First-principles data

[PBE+D3(BJ)] ReW3S6Se2 [P3m1] (remark: doubtful: the cell and its end members may not have kept one structure): ΔE_mix vs. P3m1 W2S3Se and P3m1 Re2S3Se = 13.25 meV per atom
[PBE] ReWS3Se [P3m1, no. 156] (remark: doubtful: it includes the strain energy of another functional's geometry): ΔE_mix vs. P3m1 W2S3Se and P3m1 Re2S3Se = 16.24 meV per atom